Mg3Te2I2 (Pmn2_1)
functional: r²SCAN+rVV10
remark: without LO-TO splitting
top zone-centre optical mode: 323 cm⁻¹

LiSc(CN2)2 (C2/m)
functional: HSE06
remark: without LO-TO splitting
top zone-centre optical mode: 2122 cm⁻¹